Simulation summary

[r²SCAN ΔSCF on r²SCAN+rVV10 geometries] NH2- and NH-covered beta-phase Si3N4(10-10) (4.5 and 4.5 per nm², respectively), Cl atom (bonded to Al; accepting an H bond from N; one of 3 alike) of intact adsorbed AlCl3, surface coverage 0.76 nm⁻² (remark: not checked against measurements): chemical shift ΔEb of the chlorine 2p3/2 binding energy relative to chlorine bonded to aluminum in AlCl3 vapour = -3.96 eV, initial-state component of the Cl 2p3/2 binding energy shift with respect to Cl bound to Al in gaseous AlCl3 = -2.61 eV, core-hole screening part of the Cl 2p3/2 CLS relative to Cl bonded to Al in an isolated AlCl3 molecule = -1.35 eV